Computed values

Formula; Symmetry; Theory; Phonon frequency ω of the mode with the highest Raman intensity [cm-1]; Percentage share of the strongest Raman line in the spectrum's area; Absolute Raman scattering efficiency of the strongest line [×10⁻⁹ per cm per sr]; Combined scattering efficiency of all Raman-active modes [×10⁻⁹ per cm per sr]; Orientationally averaged clamped-ion permittivity
Zn2GaTaN4; Pmn21; r2SCAN; 816; 47; 430; 910; 5.99